| formula | system | functional | remark | quadrupole interaction constant C_Q of the ⁷¹Ga nucleus [MHz] | electric field gradient asymmetry parameter |
|---|---|---|---|---|---|
| glassy InGaZnO₄ | Ga atom (bonded to 6 O; 3.92 Å from the defect) at an O vacancy (charge 0; the missing O was bonded to 3 In and 1 Ga; nearest metals In at 1.7 Å, In at 2.2 Å, Ga at 2.2 Å, In at 2.3 Å and Ga at 3.5 Å) | r2SCAN | such values missed their lab check; a learned potential made the glass; it may ionize in a larger cell | 15.0 | 0.73 |